First-principles data

formula & case & functional & remark & normal stress (at 18% strain) [GPa] & normal stress (at 21% strain) [GPa] \\
\hline
interstitial O at the (11-21)[1-100] symmetric tilt grain boundary in hcp Ti & one O atom per 0.25 nm² of boundary, pulled along its normal at 0 K with the lateral lattice held, 36-site bicrystal 5.1 Å across at its narrowest with boundaries 13 Å apart, strain counted from the clean bicrystal's length, tension positive & RPBE & a lower structure of the boundary may exist; the cell's two boundaries interact; the boundary hardly binds this guest, so it's unlikely to reach this coverage & 15.1 & 15.3 \\